r2SCAN+rVV10 run on magnesium indium sulfide in P2/m finished: magnetic moment = 0.00 Bohr magnetons per atom
DFT-PBEsol run on NbMnP in Pnma (remark: the magnetic order is undecided) finished: magnetic moment = 0.31 Bohr magnetons per atom
DFT-HSE06 run on MgFe4O7 in C2/c finished: magnetic moment = 0.00 Bohr magnetons per atom
HSEsol run on wurtzite cadmium telluride finished: magnetic moment = 0.00 Bohr magnetons per atom
DFT-r2SCAN run on SrLaYHfO6 in P21 finished: magnetic moment = 0.00 Bohr magnetons per atom
DFT-r2SCAN run on Nb11O13 in P4/mmm finished: magnetic moment = 0.00 Bohr magnetons per atom
DFT-r2SCAN run on MnTiTe2 in P-3m1 finished: magnetic moment = 0.00 Bohr magnetons per atom
DFT-r2SCAN run on HfMo3O6 in P-1 (remark: the magnetic order is undecided) finished: magnetic moment = 0.02 Bohr magnetons per atom
DFT-r2SCAN run on orthorhombic SrCuO2 finished: magnetic moment = 0.00 Bohr magnetons per atom
DFT-r2SCAN run on GaNb3N6 in P-3m1 (remark: the magnetic order is undecided) finished: magnetic moment = 0.02 Bohr magnetons per atom
DFT-r2SCAN run on Be13C5N2 in P4/mmm finished: magnetic moment = 0.00 Bohr magnetons per atom
DFT-r2SCAN run on Y2Zn6Ge3 in P-62m finished: magnetic moment = 0.00 Bohr magnetons per atom
r2SCAN+rVV10 run on Na2TiO2S in Cmcm finished: magnetic moment = 0.00 Bohr magnetons per atom
DFT-r2SCAN run on CuGaSi2 in C2/m finished: magnetic moment = 0.00 Bohr magnetons per atom
r2SCAN+U+rVV10 run on rubidium tetrachloromanganate(II) in I4/mmm finished: magnetic moment = 0.00 Bohr magnetons per atom
r2SCAN+rVV10 run on CrHfO5 in Pnna finished: magnetic moment = 0.00 Bohr magnetons per atom
DFT-r2SCAN run on Cu3GaO6 in Pnma finished: magnetic moment = 0.00 Bohr magnetons per atom
r2SCAN+U run on CaFe(CO3)2 in P-1 finished: magnetic moment = 0.00 Bohr magnetons per atom
DFT-r2SCAN run on ScPtZn2 in Pmmn finished: magnetic moment = 0.00 Bohr magnetons per atom
DFT-r2SCAN run on FeCoB in P4/mbm finished: magnetic moment = 1.24 Bohr magnetons per atom
r2SCAN+rVV10 run on MgHfS2 in P63/mmc finished: magnetic moment = 0.00 Bohr magnetons per atom
DFT-r2SCAN run on In3O4 in P-1 finished: magnetic moment = 0.00 Bohr magnetons per atom
DFT-r2SCAN run on TiMn2C in P4/nmm finished: magnetic moment = 0.03 Bohr magnetons per atom
DFT-r2SCAN run on Mn2CoPt in P4/mmm finished: magnetic moment = 2.27 Bohr magnetons per atom
r2SCAN+U run on Fe21Al9O40 in C2 finished: magnetic moment = 0.07 Bohr magnetons per atom
DFT-r2SCAN run on Mo9Ge in P4/n finished: magnetic moment = 0.00 Bohr magnetons per atom
DFT-r2SCAN run on Ni2Pd3 in P4/mmm finished: magnetic moment = 0.50 Bohr magnetons per atom
r2SCAN+U run on Co2MnSiO6 in P-1 (remark: the magnetic order is undecided) finished: magnetic moment = 0.30 Bohr magnetons per atom
DFT-r2SCAN run on Sr2AlS3 in P2 finished: magnetic moment = 0.00 Bohr magnetons per atom
r2SCAN+rVV10 run on ZrTaV2Se6 in P-1 finished: magnetic moment = 0.00 Bohr magnetons per atom
DFT-r2SCAN run on Sc2Ge in Pmma (remark: the magnetic order is undecided) finished: magnetic moment = 0.04 Bohr magnetons per atom
B3LYP run on MgTa2N4 in Cc finished: magnetic moment = 0.00 Bohr magnetons per atom